First-principles data

RuTlO3 in P-31m; r2SCAN; ρ 5.28 g/cm³; E_hull (compound itself excluded from the hull) 12 meV atom⁻¹; cohesive energy per atom 4.42 eV atom⁻¹